crystal & symmetry & case & theory & result \\
\hline
Co$_2$Pd$_3$Mg & P$\bar{3}$m1, no. 164 & - & HSE & calculated bandgap 0.00 eV \\
Li$_3$H$_3$I$_2$ClBr$_3$ & Cm, no. 8 & +1% biaxial strain parallel to (001) & r²SCAN & average volume per atom 26.3 Å³ per atom \\
Ru$_4$Ca$_2$Ge$_2$AsP & Amm2, no. 38 & - & HSEsol & v$_t$ (polycrystal) 3.320 km s⁻¹; Debye temperature (elastic) 427.5 K \\
Au$_3$Ba$_2$Si & Pmm2, no. 25 & - & GGA-PBEsol & incompressibility 56 GPa \\